crystal  symmetry  method  remark  ΔEf [eV atom⁻¹]
ordered ScAl₃As₀.₅P₁.₅  Amm2, No. 38  PET-OMAD-S (machine-learned potential)  doubtful: it relaxed to a cell whose proportions differ from the given one's by over 8%  -0.4
intermetallic TaPt  Pmma, No. 51  PET-OMat-S (machine-learned potential)  -  -0.6
intermetallic PuPb  Cmmm, No. 65  MACE-MPA-0 (machine-learned potential)  -  -0.3
intermetallic Ti₄FePd₃  P4/mmm, No. 123  SevenNet-0 (machine-learned potential)  -  -0.6
hafnium titanium sulfide Hf₂TiS₆  C2/m, No. 12  MS-PBEl  doubtful: it includes the strain energy of another functional's geometry  -1.5
VCr5RhNi  Pmm2  PET-OMat-S (machine-learned potential)  -  0.0
intermetallic Hf₃Zr₃GaBi₂  P6̄2m, No. 189  LAK  doubtful: it includes the strain energy of another functional's geometry  -0.3
C₈H₈O₂Te₂  P1̄, No. 2  rVV10  -  -0.1
TlRb₂PO₄  Imm2, No. 44  PBEsol  -  -2.0
Bi₂Ba₅OSe  P4/mmm, No. 123  HSE06  -  -1.7
Cl3F  Cmc21  r²SCAN+D3(BJ)  -  -0.3
intermetallic MgPd₂Ga  Fm3̄m, No. 225  LDA  -  -0.7